| Crystal | Space group | Theory | Result |
|---|---|---|---|
| CuMnHfS4 | Imma | r²SCAN | average volume of copper atoms by Bader partitioning 13.9 Å^3; average volume of manganese atoms by Bader partitioning 10.4 Å^3; average volume of hafnium atoms by Bader partitioning 12.0 Å^3; average volume of sulfur atoms by Bader partitioning 24.3 Å^3 |
| B₂Nb₂Os | P4/mnc | r²SCAN | average volume of niobium atoms by Bader partitioning 11.7 Å^3; average volume of osmium atoms by Bader partitioning 17.3 Å^3; average volume of boron atoms by Bader partitioning 9.5 Å^3 |
| PaFe3B | Pm-3m | r²SCAN | average volume of protactinium atoms by Bader partitioning 18.6 Å^3; average volume of iron atoms by Bader partitioning 11.6 Å^3; average volume of boron atoms by Bader partitioning 8.4 Å^3 |
| PtRbSe₃U | Cmcm | r2SCAN+rVV10 | average volume of rubidium atoms by Bader partitioning 26.6 Å^3; average volume of platinum atoms by Bader partitioning 22.7 Å^3; average volume of uranium atoms by Bader partitioning 19.5 Å^3; average volume of selenium atoms by Bader partitioning 30.4 Å^3 |
| FeIr₂Y₂ | Immm | r²SCAN | average volume of yttrium atoms by Bader partitioning 15.1 Å^3; average volume of iron atoms by Bader partitioning 15.8 Å^3; average volume of iridium atoms by Bader partitioning 26.5 Å^3 |
| MgNiRhSn | F-43m | r²SCAN | average volume of magnesium atoms by Bader partitioning 5.2 Å^3; average volume of nickel atoms by Bader partitioning 15.4 Å^3; average volume of rhodium atoms by Bader partitioning 21.3 Å^3; average volume of tin atoms by Bader partitioning 18.2 Å^3 |
| Ca₂Ge₂InPd₅ | P4/mbm | r²SCAN | average volume of calcium atoms by Bader partitioning 13.2 Å^3; average volume of palladium atoms by Bader partitioning 21.3 Å^3; average volume of indium atoms by Bader partitioning 18.8 Å^3; average volume of germanium atoms by Bader partitioning 15.9 Å^3 |
| HO₃Te | Pna2₁ | r2SCAN+rVV10 | average volume of hydrogen atoms by Bader partitioning 1.6 Å^3; average volume of tellurium atoms by Bader partitioning 12.3 Å^3; average volume of oxygen atoms by Bader partitioning 14.3 Å^3 |
| MnOSbSm | P4/nmm | r²SCAN | average volume of samarium atoms by Bader partitioning 17.4 Å^3; average volume of manganese atoms by Bader partitioning 15.0 Å^3; average volume of antimony atoms by Bader partitioning 35.5 Å^3; average volume of oxygen atoms by Bader partitioning 13.5 Å^3 |
| C₁₀H₁₄CoN₂O₁₀P₂ | P2₁/c | r2SCAN+rVV10 | average volume of nitrogen atoms by Bader partitioning 9.8 Å^3; average volume of hydrogen atoms by Bader partitioning 4.1 Å^3; average volume of cobalt atoms by Bader partitioning 9.1 Å^3; average volume of carbon atoms by Bader partitioning 11.3 Å^3; average volume of phosphorus atoms by Bader partitioning 3.2 Å^3; average volume of oxygen atoms by Bader partitioning 16.2 Å^3 |
| NiIrCuSn | F-43m | r²SCAN | average volume of nickel atoms by Bader partitioning 11.9 Å^3; average volume of iridium atoms by Bader partitioning 19.1 Å^3; average volume of copper atoms by Bader partitioning 11.0 Å^3; average volume of tin atoms by Bader partitioning 14.4 Å^3 |
| CsCl-type YZn | - | r²SCAN | average volume of yttrium atoms by Bader partitioning 17.6 Å^3; average volume of zinc atoms by Bader partitioning 27.8 Å^3 |
| Co₂GaTi₃ | P4/mmm | r²SCAN | average volume of titanium atoms by Bader partitioning 10.6 Å^3; average volume of cobalt atoms by Bader partitioning 16.9 Å^3; average volume of gallium atoms by Bader partitioning 19.2 Å^3 |
| V₇Zn | R-3m | r²SCAN | average volume of vanadium atoms by Bader partitioning 13.0 Å^3; average volume of zinc atoms by Bader partitioning 15.7 Å^3 |
| Ge₁₂Pd₄Y | Im-3 | r²SCAN | average volume of yttrium atoms by Bader partitioning 17.7 Å^3; average volume of palladium atoms by Bader partitioning 19.2 Å^3; average volume of germanium atoms by Bader partitioning 18.8 Å^3 |
| CuAu14Zn | Amm2 | r²SCAN | average volume of copper atoms by Bader partitioning 11.9 Å^3; average volume of gold atoms by Bader partitioning 17.8 Å^3; average volume of zinc atoms by Bader partitioning 11.6 Å^3 |
| B₂Mn₅Mo₂V | P4/mbm | r²SCAN | average volume of vanadium atoms by Bader partitioning 10.4 Å^3; average volume of molybdenum atoms by Bader partitioning 14.6 Å^3; average volume of manganese atoms by Bader partitioning 11.0 Å^3; average volume of boron atoms by Bader partitioning 9.1 Å^3 |
| InMg₂SnSr | I4mm | r²SCAN | average volume of strontium atoms by Bader partitioning 22.2 Å^3; average volume of magnesium atoms by Bader partitioning 9.0 Å^3; average volume of indium atoms by Bader partitioning 48.8 Å^3; average volume of tin atoms by Bader partitioning 50.8 Å^3 |
| Ra3Y2O5Cl2 | I4/mmm | r²SCAN | average volume of radium atoms by Bader partitioning 28.4 Å^3; average volume of yttrium atoms by Bader partitioning 12.6 Å^3; average volume of oxygen atoms by Bader partitioning 16.2 Å^3; average volume of chlorine atoms by Bader partitioning 31.8 Å^3 |
| AgSeSn | P2₁/c | r2SCAN+rVV10 | average volume of silver atoms by Bader partitioning 21.7 Å^3; average volume of tin atoms by Bader partitioning 23.6 Å^3; average volume of selenium atoms by Bader partitioning 28.6 Å^3 |
| FeO₆ScTe | P4₂nm | r2SCAN+U | average volume of iron atoms by Bader partitioning 7.8 Å^3; average volume of scandium atoms by Bader partitioning 8.3 Å^3; average volume of tellurium atoms by Bader partitioning 8.5 Å^3; average volume of oxygen atoms by Bader partitioning 12.9 Å^3 |
| CaHf₂Pd₉ | P4/mmm | r²SCAN | average volume of calcium atoms by Bader partitioning 11.4 Å^3; average volume of hafnium atoms by Bader partitioning 12.4 Å^3; average volume of palladium atoms by Bader partitioning 17.6 Å^3 |
| C₁₆H₁₃ClINO | P-1 | r2SCAN+rVV10 | average volume of carbon atoms by Bader partitioning 10.6 Å^3; average volume of hydrogen atoms by Bader partitioning 6.5 Å^3; average volume of oxygen atoms by Bader partitioning 18.7 Å^3; average volume of nitrogen atoms by Bader partitioning 10.7 Å^3; average volume of iodine atoms by Bader partitioning 45.2 Å^3; average volume of chlorine atoms by Bader partitioning 29.3 Å^3 |
| CoFe₅Zr₆ | Immm | r²SCAN | average volume of zirconium atoms by Bader partitioning 14.4 Å^3; average volume of iron atoms by Bader partitioning 18.0 Å^3; average volume of cobalt atoms by Bader partitioning 18.0 Å^3 |